Computed values

r²SCAN run on ordered Cs₀.₅Rb₀.₅Cd₀.₅Hg₀.₅Sb (space group P3m1, No. 156), In on the Hg site, substituted fraction x = 1/4 (remark: doubtful) finished: substitution energy = 0.41 eV
HSE06+D3 run on NaCN₄H₃O (space group Pmma, No. 51), two-dimensional structure, 1 ML finished: theoretical band gap = 5.95 eV
HISS run on Pb₄CdS₅ (space group Immm, No. 71) finished: mean electron mass = 0.23 m_e
PET-OMAD-S (machine-learned potential) run on TiV₃N (space group P4/mmm, No. 123) (remark: doubtful: the cell and its end members may not have kept one structure) finished: energy of mixing from Ti4N and V4N in the Pm-3m structure = 18.95 meV/atom
sX-LDA run on ytterbium oxybromide (space group P4/nmm, No. 129) (remark: 4f levels left out) finished: theoretical smallest direct gap = 5.321 eV
rVV10 run on Mg2Al2Se3Te2 (space group P-3m1), sheet, 1 layer finished: electron affinity = 3.26 eV
HSE06 run on iron(II) niobate (space group C2/m, No. 12), (010) surface, 5.6 Å thick film finished: surface energy = 0.92 J/m2
GGA-PBEsol run on Cs₂TeCl₄Br₂ (space group I4/mmm, No. 139), neutral Cl-site vacancy, periodic cell with 36 atoms finished: net spin moment of the cell = 1 μB, largest spin moment on one atom = 0.332 μB
BEEF-vdW run on ordered Mg₀.₂Cd₀.₈Se₀.₄Te₀.₆ (space group R3m, No. 160), (112̄0) surface, 6.7 Å thick film finished: ionization energy = 5.70 eV
HSE06 run on fluorite-type plutonium dihydride, W on the Pu site, substituted fraction x = 1/8 (remark: not the ground state) finished: density of states within about 0.4 eV of the Fermi level = 0.232 states/eV per atom, spin polarisation near the Fermi level = 7.30 %, net spin moment of the cell = 38.7 μB, largest spin moment on one atom = 4.400 μB
BLYP run on ordered Mg₀.₂₅Zn₀.₇₅O (space group Pmc2₁, No. 26), N on the O site (site 1 of 4), x_N = 6.25% finished: net spin moment of the cell = 1 μB, largest spin moment on one atom = 0.624 μB
GGA-PBEsol run on CaZn₂GaSi (space group I4̄m2, No. 119) finished: density of states within about 0.2 eV of the Fermi level = 0.230 states/eV per atom